hexagonal V2AlC (space group P6_3/mmc, hexagonal), Ge_i migration
functional: r²SCAN
local magnetic moment on Ge in the most stable configuration: 0 μ_B
relaxation volume in the lowest-energy state: 15.5 Å^3
shortest Ge-Al distance in the lowest-energy state: 2.25 Å
shortest Ge-V distance in the lowest-energy state: 2.67 Å

Ti5Si3 (space group P63/mcm), Ge migration by the vacancy mechanism, starting from Ge on Ti's site and a vacancy of Ti, whose lowest pair has Ge moved to Si's site
functional: r²SCAN
m_Ge at the TS: 0.01 μ_B
relaxation volume at the saddle point: 1.8 Å^3
nearest germanium-titanium distance at the transition state: 2.48 Å
nearest germanium-silicon distance at the transition state: 2.68 Å